In4NAs2Sb [R3m], -2% uniaxial strain along [0001] | PET-OMat-S (machine-learned potential) | strain energy per atom 2.923 meV per atom | uniaxial tensile stress (negative in compression) -1.679 GPa
CoNiSi2 [P21], +1.2% biaxial strain in the (010) plane | PET-OMat-S (machine-learned potential) | strain energy per atom 2.809 meV per atom | direction-averaged in-plane stress σip (positive for tension) 3.426 GPa
MnCo7 [Fm-3m], biaxially strained by -0.5% in the (110) plane | MEAM (force field) | strain energy per atom 0.578 meV per atom | direction-averaged in-plane stress σip (positive for tension) -1.670 GPa
Zn8AlGa [C2/m], under biaxial strain of -1.5% in the (001) plane, other dimensions fixed | r2SCAN+D4 (remark: doubtful) | strain energy per atom 4.334 meV per atom
FeB-type TiSi [Pnma], +4.5% shear strain between [010] and [001] | PET-OMAD-S (machine-learned potential) | strain energy per atom 7.970 meV per atom | shearing stress (τ) 3.926 GPa
GeSi5 [P3m1], [11-20] axis strained uniaxially by -1.2% | GFN1-xTB (tight binding) | strain energy per atom 1.256 meV per atom | uniaxial tensile stress (negative in compression) -1.503 GPa
VCu8 [I4/mmm], [001] axis strained uniaxially by +1.5% | SevenNet-0 (machine-learned potential) (remark: not the ground state) | strain energy per atom 0.556 meV per atom | uniaxial tensile stress (negative in compression) 1.016 GPa
Cd2OTe [I-42d], biaxially strained by +1.5% in the (100) plane | r2SCAN | strain energy per atom 1.329 meV per atom | direction-averaged in-plane stress σip (positive for tension) 0.607 GPa
GaS [R-3m], +2.4% [11-20] uniaxial strain, lateral dimensions fixed | PET-OMAD-S+D3(BJ) (machine-learned potential) | strain energy per atom 4.033 meV per atom | uniaxial tensile stress (negative in compression) 2.550 GPa
Na4TeO5 [I4], +1% biaxial strain in the (110) plane, other dimensions held | PBEsol | strain energy per atom 0.840 meV per atom | direction-averaged in-plane stress σip (positive for tension) 1.018 GPa
FePd7 [Fm-3m], biaxially strained by +1.5% in the (110) plane | MEAM (force field) | strain energy per atom 4.972 meV per atom | direction-averaged in-plane stress σip (positive for tension) 3.640 GPa
Al3B2Sb5 [I-4m2], biaxially strained by -1.5% in the (001) plane | PBEsol | strain energy per atom 3.917 meV per atom | direction-averaged in-plane stress σip (positive for tension) -1.744 GPa
CF4 phase II, biaxially strained by +1.5% in the (001) plane | MACE-MPA-0+D3(BJ) (machine-learned potential) | strain energy per atom 0.063 meV per atom | direction-averaged in-plane stress σip (positive for tension) -0.025 GPa
In7NAs6 [R3m], +0.8% biaxial strain in the (0001) plane | PBEsol | strain energy per atom 1.109 meV per atom | direction-averaged in-plane stress σip (positive for tension) 0.898 GPa
Ca2GeS4 [P21/m], [001] axis strained uniaxially by -2.4% | PBEsol | strain energy per atom 3.088 meV per atom | uniaxial tensile stress (negative in compression) -1.772 GPa
K4CuAgSbBi [Cm], [001] axis strained uniaxially by +0.5% | PET-OMAD-S (machine-learned potential) | strain energy per atom 0.044 meV per atom | uniaxial tensile stress (negative in compression) 0.088 GPa